Task: estimate the PBE0-D3(BJ) result for the gas-phase reaction MgCp(SiH3) → MgCp + SiH3.
Answer: d(Mg-Si) to the leaving ligand in the reactant 2.556 angstrom, total Wiberg-Mayer bond order to the dissociating ligand 0.72, relaxed force constant (1/compliance constant) of the scissile bond 101 N/m, Bader charge of the leaving ligand in the reactant -0.70 e and electronic dissociation energy to unrelaxed fragments 263 kJ/mol